DFT results

Sr₂IrH₅ (space group I4mm, No. 107) was studied in GGA-PBE, where its E_form equals -0.6 eV/atom.
lanthanum diselenide (space group P2₁/c, No. 14) was studied in r²SCAN, where its E_form equals -2.0 eV/atom.
MgZn₂P₂ (space group I4₁/acd, No. 142) was studied in HSEsol, where its E_form equals -0.4 eV/atom.
Within r²SCAN, GdLuO₂Se (space group Cmce, No. 64) is found to have an E_form of -3.3 eV/atom.
Ac2NiO4 (space group Immm) was studied in r²SCAN+U+rVV10, where its E_form equals -2.9 eV/atom.
Within GGA-PBE, thallium dilead pentabromide (space group I4/mcm, No. 140) is found to have an E_form of -0.9 eV/atom.
Within r²SCAN, U3Si5B7 (space group Pm) is found to have an E_form of -0.2 eV/atom.
AcCl2F (space group P63/mmc) was studied in r²SCAN, where its E_form equals -3.4 eV/atom.